* hafnium(IV) oxide (Pca21), indium-on-hafnium substitution, spin-1/2 center with charge 0 and roughly C1 symmetry: r²SCAN on HSE06 geometries (remark: a lower, rearranged state exists; the electron may be partly the host's own) N↑ − N↓ summed over all Hf atoms -0.04 electrons, N↑ − N↓ summed over all In atoms 0.00 electrons, N↑ − N↓ summed over all O atoms 1.04 electrons